formula  system  functional  remark  result
bare Ru(0001)  band of the W-C stretch of C bonded to O and W (2 modes per cell) at the reacting site before the step W(CO)5* → W(CO)4* + CO* (earlier: W(CO)6 dissociates at its bond to CO), 1.0 nm² cell  GGA-PBEsol  such values missed their lab check in r2SCAN+rVV10  intensity-weighted mean harmonic frequency 402 cm⁻¹
Q³ α-cristobalite SiO2(101) surface (4.9 SiOH nm⁻²)  band of the rock of CH3 bonded to N (mixed with the antisymmetric deformation of CH3 bonded to N; the higher in wavenumber of 2 such; 3 modes per cell) at the reacting site after the step Al-O-H* + Hf(NMe2)4 → Al-O-Hf(NMe2)3* + HNMe2 (earlier: AlMe3 monomer binds at O-H and loses Me as CH4, then H2O replaces the grafted group's Me with OH, releasing CH4 (twice)), slab model with a cell area of 1.6 nm²  r2SCAN+rVV10  such values missed their lab check in r2SCAN+rVV10; the product may have lower forms  intensity-weighted mean harmonic frequency 1280 cm⁻¹
bare monoclinic HfO2(-111)  band of the symmetric N-C stretch of CH3 bonded to N (mixed with the Si-O stretch of O bonded to two Hf and Si; the higher in wavenumber of 2 such; one mode per cell) at the reacting site after the step SiMe2(NMe2)2 → SiMe2(NMe2)* + NMe2*, 1.3 nm² cell  r2SCAN+rVV10  such values missed their lab check in r2SCAN+rVV10; the product may have lower forms  band position (harmonic approximation) 982 cm⁻¹
4H-silicon carbide  Si–Ti complex (Si_C–Ti_Si), 4H polytype, charge +3, Cs symmetry, local vibrational mode: the 2nd highest of 6, mostly of atoms other than the defect's Si, in a phonon gap  HSE06 at r2SCAN's lattice  its lab check passed, but had no case like this; the ground state's spin is unsure  harmonic wavenumber ν̃ 717 cm⁻¹
Al2O3(0001) (α phase, bare surface)  band of the C-H stretch of CH3 bonded to N (the higher in wavenumber of 2 such; 2 modes per cell) at the reacting site after the step SiMe2(NMe2)2 → SiMe2(NMe2)* + NMe2*, slab model with a cell area of 1.4 nm²  rev-vdW-DF2  such values missed their lab check in r2SCAN+rVV10; other bonds also changed, which the equation doesn't show; the product may have lower forms  intensity-weighted mean harmonic frequency 2972 cm⁻¹
β-Si3N4(0001) with NH2 and NH coverages of 6.0 and 6.0 nm⁻²  band of the antisymmetric Si-N stretch of NH bonded to two Si (2 modes per cell) at the reacting site before the step N-H* + MoF6 → N-MoF5* + HF, slab model with a cell area of 1.5 nm²  r2SCAN+rVV10  such values missed their lab check in r2SCAN+rVV10; other bonds also changed, which the equation doesn't show; less sure, as it couples to atoms that were held  intensity-weighted mean harmonic frequency 946 cm⁻¹
otherwise H-covered Si(110)  band of the antisymmetric B-H stretch of BH2 bonded to two Ge (one mode per cell) at the reacting site after the step B2H6(g) → BH3* + BH3(g) (at two bonded surface atoms (bare Ge and bare Ge)), 1.3 nm² cell  rev-vdW-DF2  the product may have lower forms  band position (harmonic approximation) 2597 cm⁻¹
bare Mo(110)  band of the bend of CH bonded to two C and O (mixed with the C-C stretch of CH3 bonded to C; the lower in wavenumber of 2 such; one mode per cell) at the reacting site after the step AlMe2(OiPr) → AlMe(OiPr)* + Me*, 1.1 nm² cell  r2SCAN+rVV10  such values missed their lab check in r2SCAN+rVV10; the product may have lower forms  band position (harmonic approximation) 1301 cm⁻¹